PBEsol predicts that anatase TiO2 with 1 Zn for Ti and 2 F for O in 8 formula units (lowest arrangement found, stress-free, space group P-42m, the ideal anatase cell's axes a ≤ b, single domain at 0 K and fixed strain) (remark: the same calculation in r2SCAN+rVV10 missed its lab check) has a mean static permittivity of 50.1, a static permittivity along a of 62.4, a static permittivity along b of 62.4 and a static permittivity along c of 25.5.
r2SCAN gives an O atom (bonded to 3 Ga; 3.92 Å from the defect) at interstitial H (charge -1; as H on metal; nearest metals Ga at 1.6 Å, Ga at 2.0 Å, Ga at 2.8 Å, In at 3.2 Å and In at 3.2 Å) in amorphous indium gallium oxide with an atomic In:Ga ratio of 1:1 (remark: such values missed their lab check; a learned potential made the glass; usually not the lowest form at this charge) a quadrupole coupling C_Q of ¹⁷O of 5.33 MHz and a field-gradient asymmetry η of 0.48.
PBE0-D3(BJ)//ωB97X-D3(BJ) gives the gas-phase dissociative electron attachment e⁻ + SiEtF3 → SiF3 + C2H5⁻ (remark: not checked against measurements) a thermochemical threshold energy at 0 K of 4.39 eV.
HSE06-D3(BJ)//r2SCAN+rVV10 predicts that the etch reaction ZnF2(s) + 2 HCl(g) → ZnCl2(g) + 2 HF(g) of solid ZnF<sub>2</sub> (P42/mnm) (remark: only r2SCAN+rVV10 has a lab check's verdict) has an overall reaction energy per atom removed of 1.13 eV.
HSE06 on r2SCAN+rVV10 geometries gives an unsupported (100) nanosheet comprising 6 cationic layers of orthorhombic Pca21-ZrO<sub>2</sub> (polar axis [001], NH occupying surface O sites at a coverage of 1 per 26 Å² on each face) (remark: not checked against measurements; sensitive to the arrangement of H) a magnitude of the difference between its faces' vacuum levels of 0.00 eV and a change in ionisation energy from the bare film (from the bulk band edge, mean of both faces) of -1.02 eV.
RPBE//PBE0-D3(BJ) predicts that the gas-phase reaction CH3CH(CH3)NCHCH3 → CH3CHCH2 + CH3CHNH (remark: not checked against measurements) has a reaction enthalpy at 298 K of 59.4 kJ/mol.
r2SCAN+rVV10//rev-vdW-DF2 gives HCOOH* on Ru(0001) with C5H5 preadsorbed at 1.9 nm⁻² (1.59 nm² surface supercell) (remark: the same calculation in rev-vdW-DF2 missed its lab check on clean surfaces; the clean surface's cell may differ in width) a change in adsorption energy from the clean surface (positive if weaker) of 0.11 eV.
r2SCAN gives an O atom (bonded to 4 Zn; 3.54 Å from the defect) at an O vacancy (charge +2; the missing O was bonded to 1 Ga and 2 Zn; nearest metals Ga at 1.8 Å, Zn at 2.1 Å, Zn at 2.2 Å, Ga at 3.2 Å and Zn at 3.5 Å) in amorphous gallium zinc oxide with an atomic Ga:Zn ratio of 1:1 (remark: such values missed their lab check; a learned potential made the glass) a quadrupole coupling C_Q of ¹⁷O of -2.20 MHz and a field-gradient asymmetry η of 0.47.